SCAN predicts that Zn3SO2 (space group Pm) (remark: doubtful: it includes the strain energy of another functional's geometry) has a formation energy referenced to the R3m phases of ZnO and ZnS of 102.5 meV per atom. DFT-LDA predicts that Zn<sub>2</sub>SO (space group Pm) (remark: doubtful: it includes the strain energy of another functional's geometry) has a formation energy referenced to the R3m phases of ZnO and ZnS of 75.22 meV per atom.